DFT results

## TiAuAl2 (P4/mmm), neutral Ti vacancy, 32-atom cell
HSE06 results
DOS near EF (about ±0.4 eV): 0.375 states/eV per atom

## Zr₄VCN₄ (P1, no. 1), neutral zirconium-site vacancy (site 1 of 4), 30-atom supercell
HSE06 results
DOS near EF (about ±0.4 eV): 0.244 states/eV per atom

## BaCu4As2 (R-3m)
r2SCAN+SOC results
DOS near EF (about ±0.4 eV): 0.244 states/eV per atom

## Hf₄Co₇Ge₆ (hafnium cobalt germanide) (Im3̄m, no. 229), scandium replacing hafnium, 1 in every 8 substituted
HISS results
DOS near EF (about ±0.4 eV): 0.405 states/eV per atom